Zr3Sb2S8 (R-3m)
functional: HSE06+D3
calculated energy gap: 0.00 eV

VTiBa2O6 (I41/amd)
functional: r²SCAN
E_f: -3.18 eV per atom

Sc2MoN4 (Imma)
functional: r²SCAN
E_f: -1.35 eV per atom

(100) BiSrCs surface (Pnma)
functional: r2SCAN+rVV10
surface energy γ: 0.40 J m-2

Bi2SiS5 (P21/c)
functional: r2SCAN+rVV10
calculated energy gap: 1.71 eV

Y2Sr3P4 (Pnnm)
functional: r²SCAN
magnetic moment per atom: 0.00 μB/atom

Bi4Cd2Mg3Ca (P2/m)
functional: r2SCAN+rVV10
volume per atom: 28.9 A^3/atom

BiGaO3 (C2/c)
functional: r²SCAN
shear elastic modulus: 69 GPa
E: 175 GPa

Sn (tin) (Im-3m)
functional: r²SCAN
density: 4.44 g/cm³
E_hull (compound itself excluded from the hull): 183 meV per atom
atomization energy per atom: 3.04 eV per atom
total DOS at the Fermi energy: 0.00 per eV per atom
observed: Sn (A5, I41/amd): density 7.3 g/cm³ (298 K); Sn (phase not stated): cohesive energy 3.12 eV per atom (atomization enthalpy at 0 K)

ScGaTe2Se (P63/mmc)
functional: r2SCAN+rVV10
density: 5.19 g/cm³
E_hull (compound itself excluded from the hull): 265 meV per atom
atomization energy per atom: 3.82 eV per atom
total DOS at the Fermi energy: 0.03 per eV per atom

Sn2Al2BeN4 (P21)
functional: r2SCAN+rVV10
E_f: -0.92 eV per atom

Sr2Pr2FeGa2ReO12 (C2/c)
functional: r²SCAN
density: 7.13 g/cm³
E_hull (compound itself excluded from the hull): 45 meV per atom

SiSe (silicon monoselenide) (P-4m2)
functional: r2SCAN+rVV10
volume per atom: 23.5 A^3/atom

(211) InV6Sb surface (Pm-3)
functional: r²SCAN
surface energy γ: 1.92 J m-2

IrMg3O5 (C2/m), treated as non-magnetic
functional: r²SCAN
E_f: -2.19 eV per atom

GaB (Cccm)
functional: r²SCAN
volume per atom: 13.7 A^3/atom